* PtSi, (110) film, about 8 Å thick, with Al for the outermost Si: PBEsol calculated energy band gap 0.00 eV
* Ti6CSb [R-3], As substituting for Sb, 1 in 4: r2SCAN cell parameter a 7.965 Å, lattice parameter c 7.001 Å, average distance from the dopant site to its 12 nearest neighbors 2.886 Å, relative change in volume per atom -1.268 %